Calculations on HfCp2Cl2 adsorbed on β-Si3N4(0001) with 6.0 F and 6.0 NH per nm² (coverage 0.67 per nm², intact) with r²SCAN+rVV10 yield a total Bader charge summed over the adsorbate atoms, net of nuclear charge of 0.05 e and a VL shift upon adsorption of -0.27 eV.
Calculations on N2H4/a-InGaZnO4, clean amorphous surface (molecular adsorbate, areal density 0.86 nm⁻²) with HSE06-D3//r²SCAN+rVV10 (remark: not checked against measurements; one small patch, and a learned potential made the glass) yield a ΔE_ads (negative means binding) of -2.07 eV.
With r²SCAN+rVV10, we obtain for rearranged OH-terminated amorphous Al2O3 with 1.8 OH/nm² replaced by Br (surface unit cell of 1.11 nm²) (remark: a rebuilt layer, which a real surface needn't reach; from a provisional projection; one patch of a glass that a learned potential made) a mean ICOHP for Br-Al pairs where the added Br binds to 1 Al of -6.43 eV and a mean ICOBI per Br–Al bond, added Br with 1 Al neighbours of 0.81.
Calculations on an In atom (neighbours O at 2.09, 2.10 and 2.13 Å; nearest metal Zn at 3.06 Å; 2.38 Å from the defect) with the most spin in its sphere at an O vacancy holding two H (charge +1; as one H on metal and a hydroxyl; the missing O was bonded to 2 In and 1 Ga; nearest metals Ga at 1.9 Å, In at 2.4 Å, In at 2.5 Å, Zn at 3.2 Å and Zn at 3.7 Å) in amorphous In-Ga-Zn oxide (In:Ga:Zn = 5:1:6) with r²SCAN (remark: a learned potential made the glass; this form is never the stable one in HSE06) yield a Ns↑ − Ns↓ in the atom's PAW sphere of 0.204 electrons, an atomic p spin population (PAW sphere) of 0.111 electrons and an atomic d spin population ρd within the PAW radius of -0.007 electrons.
With DD-PBE0, we obtain for oxygen vacancy in amorphous mixed Ga–Zn oxide, metal ratio Ga:Zn = 2:1 (EF − E_CBM = 0, Δμ = 0 with respect to ½O2) (remark: a learned potential made the glass; not checked against measurements) a standard deviation among samples of the formation energy at the energetically most favorable site, charge +2 of 0.35 eV and a standard deviation among samples of the formation energy at the energetically most favorable site, charge 0 of 0.14 eV.
With r²SCAN+rVV10 on rescaled rev-vdW-DF2 geometries, we obtain for the (110) face of tungsten with one titanium atom incorporated substitutionally in its first atomic layer (remark: the same calculation in rev-vdW-DF2 missed its lab check on pure metals) a substitutional formation energy E_form (Ti supplied by solid titanium, W removed to solid tungsten) of -1.03 eV and an E_seg (vs. equivalent site 4.4 Å deep, negative when this site is preferred) of -0.18 eV.
With ωB97M-V//ωB97X-D3(BJ), we obtain for gaseous GaEt3 (name: triethylgallium (TEGa)) (remark: not checked against measurements) an ionization energy (adiabatic) of 7.95 eV.
With r²SCAN+rVV10//rev-vdW-DF2, we obtain for atomic chlorine adsorbed on molybdenum (110) with nitrogen preadsorbed at 8.0 atoms/nm² (1.12 nm² surface supercell) (remark: the same calculation in rev-vdW-DF2 missed its lab check on clean surfaces) a binding energy to the surface (negative if bound) of -3.53 eV and a coverage-induced change in adsorption energy from the clean surface (positive if weaker) of 1.04 eV.
Calculations on P at the In position (P(In)) in zincblende indium arsenide (net charge +2 per defect, number density 1 x 10^20/cm^3, scattering by free charge carriers excluded) with r²SCAN + T-matrix and Boltzmann transport (remark: this method missed its lab check on dopants that give free carriers; the defect's scattering is probably a little low; the host's gap nearly or wholly closes in this functional) yield a decrease in the lattice contribution to the thermal conductivity at 300 K of 33 % and an excess thermal resistivity at 300 K of 20 m K/kW.
With GGA-PBEsol, we obtain for Al_6/m-HfO2(-111) (clean surface) (lowest-energy isomer identified, without surface reaction) (remark: the same calculation in r2SCAN+rVV10 missed its lab check) an energy per atom relative to the bulk metal of 0.76 eV, an E_bind per atom, free-atom reference (positive = stable) of 3.05 eV, an E_4 + E_2 − EN (adsorbed clusters, N the total number of atoms) of 1.66 eV and an E_3 + E_3 − EN (adsorbed clusters, N the total number of atoms) of 1.90 eV.
Calculations on the gas-phase reaction GaI3 + H2S → GaI2(SH) + HI with transition-state theory on PBE0-D3(BJ) (remark: not checked against measurements; the saddle lies below the separated products; the barrier from the reactants' complex may be much higher) yield a log10 of the effective first-order rate constant in s⁻¹ for 100 Pa of coreactant at 200 °C of 0.2, a log10 of the effective first-order rate constant in s⁻¹ for 100 Pa of coreactant at 300 °C of 0.6 and a log10 of the effective first-order rate constant in s⁻¹ for 100 Pa of coreactant at 400 °C of 1.0.
Calculations on Ge at the Si position (Ge(Si)) in quartz (silica) [P3_221] (charge -1, spin 1/2, about C1 symmetry, nucleus: O with 1 Si at 1.58 Å and 1 Ge at 1.81 Å, 1.81 Å from the atom with the most spin) with PBEsol on HSE06 geometries (remark: a lower, rearranged state exists) yield an isotropic ¹⁷O HFCC of -67.5 MHz, an anisotropic ¹⁷O hyperfine coupling constant b (A∥ = a + 2b) of -3.47 MHz, a CQ(¹⁷O) of -5.88 MHz and an atomic spin population (Voronoi partitioning) of 0.028 electrons.